DFT results

Ca₃BiP in #15
functional: r²SCAN + SOC
valence-band spin splitting Δ_v: 0.00 meV
valence-band spin-splitting coefficient α: 0.00 eV Å
conduction-electron spin splitting: 0.00 meV
spin-splitting parameter α of the conduction band: 0.00 eV Å